Calculated properties

Crystal, Space group, Functional, Remark, Mixing energy relative to AlTaO4 and AlNbO4 in the C2/m structure [meV per atom]
Al2TaNbO8, "Cm, #8", RPBE, doubtful: it includes the strain energy of another functional's geometry, 0.150